Computed values

sinoite (Si2N2O), fluorine-phosphorus pair (F_O–P_Si), in its lowest form at each charge by DD-r²SCAN (remark: not checked against measurements) => relaxation volume for q = -2, E_F at the VBM 19.2 Å3, relaxation volume of the defect with charge -2, electron chemical potential at the CBM -1.0 Å3, dΔE_f/dε for (001) in-plane biaxial strain (positive in tension), q = -2, ε_F = 0 at the VBM -268 meV/%, rate of change of formation energy with axial tensile strain, stress applied along [100] only, charge -2, electron chemical potential at the valence band maximum -102 meV/%
monoclinic ZrO2, nitrogen-nitrogen pair (N_O–N_O), charge +2, spin 1, on the O site with 3 Zr at a mean 2.09 Å and the O site with 3 Zr at a mean 2.09 Å, about C1 symmetry, nucleus: O with 3 Zr at 2.07 to 2.12 Å, 2.67 Å from the atom with the most spin by PBEsol on HSE06 geometries (remark: the ground state is unsure) => a_iso(¹⁷O) -3.72 MHz, uniaxial hyperfine constant b of the oxygen-17 nucleus (A∥ = a + 2b) -2.30 MHz, oxygen-17 quadrupole coupling constant (QCC) -0.73 MHz, integrated spin magnetization in the atom's Voronoi volume 0.029 electrons
bare Ir(111), O atom (bonded to C and Ir, and to Ir of the surface; one of 3 alike) of intact adsorbed Ir(acac)3, coverage 0.63 per nm² by r²SCAN on r²SCAN+rVV10 geometries => ground-state Bader charge of O -1.00 e, net Bader charge of the core-ionized oxygen atom, core-hole charge included -0.67 e, adsorbate Bader electron gain in the core-hole state (overstates charge transfer) 0.75, spread of the O 1s initial-state shifts across like atoms (highest minus lowest) 0.19 eV
wurtzite ZnO [P63mc], Pb on Zn's site, net spin 0 μB at charge +2 and 1 μB at charge +1 by DD-r²SCAN + one-dimensional multiphonon theory with HSE06 coupling (remark: other routes probably dominate; such values missed their lab check badly, and real capture can be far faster) => hole-capture cross section of the +1 charge state at 300 K, direct multiphonon process 4.3e-21 cm²
copper interstitial close to the amorphous Al2O3/amorphous InGa3Zn2O8 interface, 1.0 Å into the amorphous InGa3Zn2O8 from interface 2, bonded to 4 O at charge +3, bonded to 2 O at charge +1 by hybrid DFT (HSE06) (remark: one site in one model; the glass itself may hold the carrier; includes a wider rearrangement of the stack; the defect moves or rebonds away from this site; not converged with the cell's size) => E(+3/+2) − E_V, with E_V of amorphous InGa3Zn2O8 0.40 eV, depth of the (+3/+2) defect level below the conduction band edge of amorphous InGa3Zn2O8 2.46 eV, E(+3/+2) − E_V, with E_V of amorphous Al2O3 0.02 eV, depth of the (+3/+2) defect level below the conduction band edge of amorphous Al2O3 5.42 eV, E(+2/+1) − E_V, with E_V of amorphous InGa3Zn2O8 2.62 eV, depth of the (+2/+1) defect level below the conduction band edge of amorphous InGa3Zn2O8 0.24 eV
polar orthorhombic Hf0.25Zr0.75O2 (space group 29) with cation-site Mg at 3.12% and compensating O vacancies on 1.56% of the O sublattice, stress-free, one quasi-random Zr24Hf7MgO63 cell, lowest unconstrained path found for polarization reversal in 32 formula units by HSE06 on r²SCAN+rVV10 geometries (remark: not checked against measurements; its saddle is one of uniform reversal) => energy barrier to polarisation reversal, ΔE_b 35.0 meV per formula unit
YSi [#63], Y randomly substituted for Si, 6.2 per 100 lattice sites, or 12% of the Si sites by LDA on PBEsol geometries => electronic density of states at the Fermi energy, N(E_F) 0.69 states/(eV atom)
gaseous SeMe(OSiMe3), name: methyl(trimethylsiloxo)selenium by binary-encounter-Bethe (BEB) theory on Hartree-Fock orbitals with an ωB97M-V threshold (remark: not checked against measurements) => total electron ionization cross section at 10 eV 0.470 Å², total electron ionization cross section at 12 eV 1.08 Å², total electron ionization cross section at 15 eV 2.70 Å², total electron ionization cross section at 20 eV 7.18 Å², total electron ionization cross section at 30 eV 13.6 Å², total electron ionization cross section at 50 eV 18.8 Å²